Simulation summary

Crystal; Space group; Functional; Result
Y2CrZnAs2O2; P-4m2, no. 115; r2SCAN meta-GGA; magnetic moment 0.50 μB per atom
C14H15N5O; P-1, no. 2; r2SCAN+rVV10; "nearest neighbours (H–N) 1.02 Å; nearest neighbours (C–H) 1.08 Å; nearest neighbours (C–O) 1.23 Å; nearest neighbours (C–N) 1.29 Å; nearest neighbours (C–C) 1.37 Å"
La4SnAsTe2; P2/m, no. 10; r2SCAN+rVV10; "band centre from the Fermi level (filled shells, Sn 5p) -1.30 eV; electrons per atom (filled shells, As 4s) 1.5; band centre from the Fermi level (filled shells, As 4s) -10.47 eV; electrons per atom (filled shells, As 4p) 3.8; band centre from the Fermi level (filled shells, As 4p) -2.47 eV; electrons per atom (filled shells, Te 5s) 1.6"
Ge5TeSe4; C2/m; r2SCAN meta-GGA; "elastic constant (C44) 41.1 GPa; elastic constant (C55) 51.4 GPa; elastic constant (C66) 63.4 GPa; elastic constant (C15) -9.3 GPa; elastic constant (C25) -17.4 GPa; elastic constant (C35) 20.5 GPa"